A neutral F vacancy in ScVF6 in Fm-3m (32-atom cell, from the pure elements) was studied in DFT (PBEsol), where its defect formation energy equals 5.23 eV.
Within DFT-LDA, neutral V_Se (site 2 of 3) in S2Sb6Se3Te4 in No. 1 (supercell size: 30 atoms, reference: pure elements) (remark: doubtful: it includes the strain energy of another functional's geometry) is found to have a defect formation energy of 1.58 eV.